DFT results

When TaNbPd [P4/nmm, no. 129] is calculated with LAK, the density of states within about 0.2 eV of the Fermi level is 0.763 states/eV per atom.